Simulation summary

We ran LAK on SrMg3Be4Si8P16 in P-4, #81 and found that its calculated band gap is 1.26 eV. When the (30-31) surface of V3GaSi5 in P3121 is calculated with DFT-r2SCAN, the surface energy is 1.99 J/m2. When NaZr2B5 (sodium zirconium boride) in R-3m, #166 is calculated with r2SCAN+rVV10, the volume is 11.7 Å³/atom. We ran r2SCAN+rVV10 on CaLu2ZrS6 (calcium lutetium zirconium sulfide) in C2/c, #15 and found that its shear modulus is 33 GPa and its Young's modulus is 80 GPa.